Calculated properties

1. CCa₂ [Fm3̄m]: DFT (PBEsol) volume 19.9 Å^3/atom
2. AsVZr [I4/mmm]: r²SCAN+D3(BJ)-ATM density of states N(E) averaged over approximately EF ± 0.2 eV 0.584 states/eV per atom
3. BaGaPdSi₂ [I4mm]: rev-vdW-DF2 density of states N(E) averaged over approximately EF ± 0.2 eV 0.317 states/eV per atom
4. Al₂B₂GaInSb₆ [Cm]: r2SCAN meta-GGA crystallographic density Dx 5.177 g cm⁻³, ⟨dNN⟩ 2.493 Å, unit cell dimension a 22.13 Å, b lattice parameter 4.184 Å, c lattice constant 7.268 Å, interaxial angle β in the conventional cell 109.2 degrees